DFT results

[DFT-r2SCAN] In2GaPSb2 (space group I-4m2), +2% uniaxial strain along [001], other dimensions held: lowest optical phonon at the zone centre (negative if imaginary) = 49.36 cm⁻¹
[GFN1-xTB (tight binding)] GeSi (space group #11), biaxially strained by +2.4% in the (001) plane, cell otherwise fixed: lowest optical phonon at the zone centre (negative if imaginary) = 73.11 cm⁻¹